DFT (r2SCAN) gives AgCsO6P2 (P21/c) an effective electron mass at 18° to the [10−1] direction of 0.58 m_e and an effective mass of electrons in the plane perpendicular to that direction of 0.53 m_e.
r²SCAN+rVV10 gives AgLaSe2 (R-3m) an effective mass of electrons in the (001) plane of 1.1 m_e and a me*[001] of 1.0 m_e.
hybrid DFT (HSE06) gives Nb(PF6)F4 (P-1) a theoretical band gap of 6.77 eV.
DFT (r2SCAN) predicts that Mn2RuAl (F-43m) has a cell volume per atom of 13.9 Å3/atom.